Calculated properties

cuprite cuprous oxide, missing O atom neighboring a H interstitial, charge -1, atom: Cu with 1 H at 1.71 Å, 1 O at 2.00 Å and 3 Cu at 2.38 to 2.49 Å, 1.4 Å from the defect
functional: PBEsol ΔSCF on r²SCAN geometries
remark: such values missed their lab check, which had only other elements
ΔBE(Cu 2p) vs. defect-free bulk: -0.72 eV